Computed values

When the point defect Al(Si) in CoSi [P213, no. 198] is calculated with r²SCAN + defect scattering theory (remark: not checked against measurements; only the initial slope, as a whole at.% may add far less; may not be converged with the cell's size), the residual resistivity per atomic percent in the dilute limit is 61.6 μΩ cm per at.%.
We ran PBEsol + defect scattering theory on Zr on Al's site in Al3Zr [I4/mmm] (the 4e Al site, D023 structure) (remark: not checked against measurements) and found that its direction-averaged residual resistivity per atomic percent in the dilute limit is 28.6 μΩ cm per at.%.
We ran PBEsol + defect scattering theory on the point defect Cl(i) in PtSi [Pnma, no. 62] (remark: not checked against measurements; the crystal distorts easily, so it may depend on the cell; a host atom left its site as it relaxed) and found that its direction-averaged residual resistivity per atomic percent in the dilute limit is 48.8 μΩ cm per at.%, its residual resistivity increase per at.% of defects along [100], dilute limit is 54.3 μΩ cm per at.%, its residual resistivity increase per at.% of defects along [010], dilute limit is 40.2 μΩ cm per at.% and its out-of-plane (c-axis) residual resistivity per at.%, dilute limit is 51.8 μΩ cm per at.%.
We ran LAK + defect scattering theory on the point defect Zr(Ru) in RuAl [Pm-3m, no. 221] (remark: not checked against measurements; may not be converged with the cell's size) and found that its residual resistivity per atomic percent in the dilute limit is 8.89 μΩ cm per at.%.
We ran LAK + defect scattering theory on the point defect P(Nb) in Nb [Im-3m, no. 229] and found that its residual resistivity per atomic percent in the dilute limit is 5.49 μΩ cm per at.%.
When off-center F on Si's site in TaSi2 [P6222] is calculated with LAK + defect scattering theory (remark: not checked against measurements), the direction-averaged residual resistivity per atomic percent in the dilute limit is 51.3 μΩ cm per at.%.
We ran r²SCAN + defect scattering theory on the point defect Ni(Al) in Ru2Al3 [I4/mmm, no. 139] (Wyckoff position 4e (Al)) (remark: not checked against measurements; it's magnetic in only some functionals) and found that its direction-averaged residual resistivity per atomic percent in the dilute limit is 24.0 μΩ cm per at.%, its residual resistivity increase per at.% of defects along [100], dilute limit is 7.51 μΩ cm per at.% and its out-of-plane (c-axis) residual resistivity per at.%, dilute limit is 57.0 μΩ cm per at.%.
When Al on Mo's site in Mo3Al [Pm-3n] is calculated with RPBE + defect scattering theory (remark: not checked against measurements), the residual resistivity per atomic percent in the dilute limit is 34.0 μΩ cm per at.%.
When the point defect Cl(i) in Al2Ca [Fd-3m, no. 227] is calculated with RPBE + defect scattering theory (remark: not checked against measurements), the residual resistivity per atomic percent in the dilute limit is 14.3 μΩ cm per at.%.
We ran LAK + defect scattering theory on interstitial F in Al3Ti [I4/mmm] (D022 structure) (remark: not checked against measurements) and found that its direction-averaged residual resistivity per atomic percent in the dilute limit is 17.9 μΩ cm per at.%.
When the point defect O(i) in Re2Al [I4/mmm, no. 139] is calculated with LAK + defect scattering theory (remark: not checked against measurements), the direction-averaged residual resistivity per atomic percent in the dilute limit is 17.3 μΩ cm per at.%.
When the point defect H(i) in Rh [Fm-3m, no. 225] is calculated with LAK + defect scattering theory, the residual resistivity per atomic percent in the dilute limit is 0.156 μΩ cm per at.%.